First-principles data

We ran r²SCAN on Ca3Au8 (Im-3m, cubic) (at 4.5 gigapascals) and found that its lattice constant a is 9.756 Å, its ρ_calc is 12.13 g/cm3, its nearest-neighbor distance averaged over all atoms is 2.822 Å, its d_min(Ca–first shell) is 3.054 Å, its maximum first-shell bond length around calcium is 3.465 Å and its dilatation ΔV/V is -5.858 %.